crystal  space group  theory  volume [Å³/atom]
CaMgNi4  F-43m  OFR2  14